| Formula | Symmetry | Case | Method | Remark | Workfunction [eV] |
|---|---|---|---|---|---|
| pseudomorphic Rh overlayer on Ir(111) at 1 ML coverage | - | - | r2SCAN+rVV10 | the added element's arrangement is assumed | 5.2 |
| Rh2Si(102) surface | Pnma, orthorhombic | outer planes as cut: Si/Rh/Rh/Rh at depths of 0.0/0.2/0.7/1.1 Å, axes: 5.5 × 3.9 × 7.4 Å | rev-vdW-DF2 | not checked against measurements | 5.1 |